Simulation summary

r²SCAN ΔSCF on r²SCAN+rVV10 geometries gives a C atom (in C10H24N3W; bonded to 3 H and C; 2.3 Å above the adsorbate-free surface's top heavy atom; one of 3 alike) of the adsorbed product of the step O-H* + W(NtBu)2(NMe2)2 → O-W(NtBu)2(NMe2)* + HNMe2 on hydroxylated m-HfO$_{2}$(-111) slab with 2.3 singly coordinated and 2.3 bridge-bonded OH groups per nm² of surface (surface coverage 0.76 nm⁻²) (remark: its lab check passed, but had no case like this; the product may have lower forms) a binding energy E$_{b}$ of the carbon 1s level with respect to the vacuum level of the surface without adsorbates (calibrated to one measured line) of 289.31 eV.